Compound & Symmetry & System & Theory & Tensile surface stress averaged over directions [N/m] \\
\hline
orthorhombic HfCuTlSe$_3$ & Cmcm & (041) face, top layer a half layer of HfSe$_2$, then Se & r2SCAN & 0.0 \\